Calculated properties

Compound	Space group	Case	Theory	Result	measured
Na3CdSbO5	P-1	element: Na	r²SCAN	binding energy of the loosest Na atom 4.10 eV; voltage for the loosest Na atom 4.10 V; volume that the loosest Na atom takes up -0.6 Å³; change of the cell's net moment with one Na atom removed 1 μB; voltage at which the first Na leaves 4.10 V	-
Ba11SrLu23AgO48	Pm	-	r²SCAN	net magnetic moment 0.0 μB/atom	-
h-BN-type ZnO	P63/mmc	-	HSEsol	theoretical band gap 2.7 eV	ZnO (wurtzite, P63mc): band gap 3.2 eV
CuGe6Te7	P-1	-	r2SCAN+rVV10	volume 28 Å³/atom	-
Ti6Pd2Cu2La2Sr13O35	Cm	-	r²SCAN	bulk modulus 149 GPa	-
gadolinium aluminate perovskite	-	U: 5, valence: 3	r2SCAN+U, with Gd³⁺ and U = 5 eV	position of the highest filled 4f level by r2SCAN+U -4.8 eV; position of the lowest empty 4f level by r2SCAN+U 7.0 eV	-
Nb13TlO33	Pmmm	-	HSE06	theoretical band gap 2.4 eV	-
SnK4S4	P-42_1c	-	r2SCAN+rVV10	net magnetic moment 0.0 μB/atom	-